Computed values

DFT (PBEsol) run on TiRhCuAl [F-43m] finished: room-temperature resistivity = 52.7 μΩ·cm
DFT (r2SCAN) run on InGa5P3Sb3 [P3m1] finished: lowest zone-center optical phonon frequency (negative if imaginary) = 29.08 1/cm